Simulation summary

With r2SCAN-D4//PBE0-D3(BJ), we obtain for the gas-phase reaction BMe2(vinyl) → BHMe2 + C2H2 (remark: not checked against measurements) a ΔH‡ (298 K), one step of 217.6 kJ/mol.
With HSE06 on r2SCAN+rVV10 geometries, we obtain for the non-polar Pbcn phase of Hf0.5Zr0.5O2 with 6.25% of the cations replaced by Ti (polar-phase (111) in-plane lattice, ε∥ = +3%, this phase in its lowest-energy epitaxial orientation, single quasirandom Hf15Zr15Ti2O64 supercell) (remark: not checked against measurements) a shift of the highest occupied level from its position in the polar Pca2_1 film, using anion alignment of -0.22 eV and a conduction-band-minimum shift from the polar Pca21 film's value, anion-aligned of 0.21 eV.
Calculations on the H-loss channel forming GeI3⁻ in DEA to gaseous GeHI3 with PBE0-D3(BJ)//ωB97X-D3(BJ) (remark: not checked against measurements) yield an Eth (thermochemical, 0 K) of -0.87 eV.
Calculations on trimethoxy(propyl)silane adsorbed on bare W(110) surface (1.13 nm² surface unit cell) with r2SCAN+rVV10 (remark: the adsorbed molecule has a nearly broken bond) yield a non-dissociative adsorption energy (negative if bound) of -2.41 eV.
With transition-state theory on rev-vdW-DF2//r2SCAN+rVV10, we obtain for the etch step (*O)2SiF(OH) + HF(g) → (*O)2SiF2 + H2O(g) (HF replacing OH) on SiO2(0001) (α-quartz, 9.7 geminal SiOH/nm²) (1.44 nm² supercell) (remark: r2SCAN+rVV10 missed its lab check on barriers) a base-10 logarithm of the reaction rate in s⁻¹ per unoccupied site, starting from the gaseous reactant at 1 Torr and 25 °C of -5.4, a base-10 logarithm of the reaction rate in s⁻¹ per unoccupied site, starting from the gaseous reactant at 1 Torr and 250 °C of -2.2, a base-10 logarithm of the reaction rate in s⁻¹ per unoccupied site, starting from the gaseous reactant at 1 Torr and 600 °C of -0.5, a log10 of the forward rate constant (s⁻¹) at 25 °C, starting from the adsorbed reactant of -3.5, a log10 of the forward rate constant (s⁻¹) at 250 °C, starting from the adsorbed reactant of 3.2 and a log10 of the forward rate constant (s⁻¹) at 600 °C, starting from the adsorbed reactant of 6.7.
With r2SCAN+rVV10, we obtain for a shorted metal-ferroelectric-metal structure of Pca2_1 Hf0.5Zr0.5O2(001) with W(110) as top and bottom electrodes (single-domain ordered alloy 8 cation planes thick, atomically sharp interfaces, body-centered cubic tungsten strained to the film, polarization measured from cubic fluorite, top contact with 1/2 additional oxygen atoms per outermost cation) (remark: not checked against measurements) a difference in electron barrier height averaged over both contacts (upward minus downward polarisation) of -0.34 eV, an energy asymmetry between the polar states, E(Pup) − E(P_down) of -0.07 J m⁻² and a bias VTE on the top electrode for degenerate ±P states (linear approximation) of 0.06 V.
With CCSD(T)//ωB97X-D3(BJ), we obtain for the gas-phase dissociative ionization e⁻ + PH(SiH3) → P(SiH3) + H⁺ + 2 e⁻ (remark: not checked against measurements) an Eth (thermochemical, 0 K) of 16.82 eV.
With PBEsol ΔSCF on r2SCAN+rVV10 geometries, we obtain for a surface In atom (bonded to 5 O; 1.5 Å below the adsorbate-free surface's top heavy atom) beside the adsorbed product of the step O-H* + HfCl4 → O-HfCl3* + HCl on (111) facet of In2O3 in the bixbyite structure, hydroxylated to 3.4 bridging OH per nm² (areal coverage of 0.56 per square nanometer) (remark: its lab check passed, but had no case like this; the product may have lower forms) an In 3d5/2 binding energy shift relative to the substrate peak of 0.48 eV.
Calculations on Cp adsorbed on Si-terminated NiSi2(111) with rev-vdW-DF2 yield a minimum adsorbate–surface C–Si distance of 1.98 Å and a maximum C–C bond distance in the adsorbate of 1.48 Å.
Calculations on gaseous BCl3(PH3)⁻ (doublet, anion of: trichloro(phosphine)boron) with ωB97X-D3(BJ) yield a min. B-Cl distance (centre to ligand) of 1.854 Å, a maximum B–Cl distance (central atom to ligand) of 1.864 Å, a B–P interatomic distance of 2.091 Å, a chlorine–boron–chlorine angle of 111 deg, a smallest ∠(Cl–B–P) of 108 deg and a largest Cl–B–P bond angle of 109 deg.
Calculations on the F-loss channel forming WH2F2⁻ in DEA to gaseous WH2F3 with B2GP-PLYP-D3(BJ)//ωB97X-D3(BJ) (remark: not checked against measurements; a ground state's spin is unsure) yield an Eth (thermochemical, 0 K) of 3.89 eV.
With ωB97M-V//PBE0-D3(BJ), we obtain for the gas-phase reaction SiH3(OEt) → SiH2 + EtOH (remark: not checked against measurements) a ΔH‡ (298 K), one step of 315.1 kJ/mol, a Gibbs activation energy of the one-step reaction at 298 K and 1 bar of 314 kJ/mol, a Gibbs activation energy of the one-step reaction at 500 K and 1 bar of 313 kJ/mol and a Gibbs activation energy of the one-step reaction at 700 K and 1 bar of 311 kJ/mol.
Calculations on a Zn atom (bonded to 4 O; 2.98 Å from the defect) (the lower in coupling of 2 such) at an O vacancy (charge 0; the missing O was bonded to 2 In and 2 Zn; nearest metals In at 1.5 Å, Zn at 1.9 Å, In at 2.6 Å, Zn at 3.0 Å and Zn at 3.0 Å) in amorphous In-Zn oxide (In:Zn = 1:2) with LAK on r2SCAN geometries (remark: such values missed their lab check; a learned potential made the glass) yield a ⁶⁷Zn quadrupole coupling constant (C_Q) of 17.3 MHz.
With DFT-r2SCAN, we obtain for C on S's site next to interstitial H in 2H-MoS2 (space group P63/mmc) (2H polytype, at the measured lattice, charge -1, atom: Mo with 1 C at 2.11 Å and 5 S at 2.40 to 2.41 Å, 2.1 Å from the defect) a net Bader charge on Mo in the ground state of 1.30 e and a shift in the QTAIM atomic charge of Mo from its value in the defect-free crystal of 0.04 e.
With PBEsol on HSE06 geometries, we obtain for a Sc interstitial defect (Sc_i) in c-Si (charge +2, spin 1/2, about C3v symmetry, nucleus: Si with 4 Si at 2.35 Å, 5.97 Å from the atom with the most spin, mean of 3 alike) (remark: the isotropic part lacks core polarization) a Fermi-contact hyperfine coupling a for silicon-29 of -17.1 MHz and a ²⁹Si dipolar hyperfine coupling T (A∥ = a_iso + 2T) of -0.69 MHz.
With DFT-r2SCAN, we obtain for an O atom (bonded to 1 In, 1 Ga and 1 Zn; 3.57 Å from the defect) at an O vacancy holding two H (charge 0; as two H on metals; the missing O was bonded to 2 In and 2 Zn; nearest metals In at 2.0 Å, Zn at 2.2 Å, In at 2.3 Å, Zn at 2.5 Å and Zn at 3.5 Å) in underdense amorphous InGaZnO4 of density 5.53 g/cm³ (remark: such values missed their lab check; a learned potential made the glass) a C_Q(¹⁷O) of 4.10 MHz and a quadrupole asymmetry parameter η of 0.87.